## Cu5Pt7 (010) surface [C2/m], thickness t = 8.1 Å
r2SCAN results
work function: 5.0 eV

## ClI2InPb, point defect Te_I in a sheet, with 8.33% tellurium
r2SCAN results
work function: 4.8 eV

## Au2IrMg3 (110) surface [P4/mmm], thickness t = 11.0 Å
HSE03 results
work function: 4.2 eV

## La2CuSn6 [Amm2], (010) surface, 6.7 Å film
r2SCAN results
work function: 4.0 eV

## NbPd3Zn2 [P4/mmm], (110) surface, 4.0 Å film
optPBE-vdW results
work function: 4.6 eV

## Sc8Ta (001) surface [I4/mmm], thickness t = 9.0 Å
HSE03 results
work function: 3.1 eV

## TiMoAl4 [Imma], (001) surface, 12.1 Å film
r2SCAN results
work function: 4.3 eV

## Li, (0001) film, about 15 Å thick, with Mn for the outermost Li
AM05 results
work function: 3.4 eV

## Mo4Zr (100) surface [I4/m], thickness t = 3.6 Å
PBEsol results
work function: 4.4 eV

## Hf2Se8TiZr [C2/m], 2D form, 3-layer-thick film
LDA results
remark: doubtful
work function: 5.6 eV

## V8Ru [I4/mmm], (101) surface, 5.6 Å film
PBEsol results
work function: 3.9 eV

## Au2La2Ni (010) surface [C2/m], thickness t = 8.0 Å
PBEsol results
work function: 3.3 eV

## Pd2Pt3 (110) surface [I4/mmm], thickness t = 5.8 Å
r2SCAN+SOC results
work function: 5.4 eV

## Pt8V, (110)-oriented film, with a thickness of about 12 Å
r2SCAN results
work function: 5.4 eV

## GaRhTiV (110) surface [F-43m], thickness t = 8.6 Å
r2SCAN+D3(BJ)-ATM results
work function: 4.4 eV

## CdPb2S3 (100) surface [Imm2], thickness t = 6.3 Å
PBEsol results
work function: 4.3 eV